α-cristobalite SiO₂(101) surface with 4.9 single silanols/nm², etch step (*NH)Si(CH3)3 + HCl(g) → *NH2 + SiCl(CH3)3(g) (HCl breaking the last Si-N back bond), periodic slab with a lateral area of 1.63 nm²
functional: HSE06-D3(BJ)//r2SCAN+rVV10 with a CCSD(T) cluster correction
remark: r2SCAN+rVV10 missed its lab check on barriers; a higher saddle may lie on the way; the saddle covers only a later part of the step
intrinsic activation barrier (referenced to the adsorbed reactants): 1.08 eV
transition state energy ETS referenced to the free reactants: 0.32 eV

bare Ge(100) with asymmetric dimers in a p(2×2) arrangement, reaction MeOH → OMe* + H* (dissociative adsorption), 1.28 nm² slab cell
functional: rev-vdW-DF2//r2SCAN+rVV10
remark: r2SCAN+rVV10 missed its lab check on barriers
transition-state energy relative to the adsorbed state: 0.78 eV
relative energy of the transition state (zero = separated reactants): 0.10 eV
reverse barrier height Eb,rev: 1.02 eV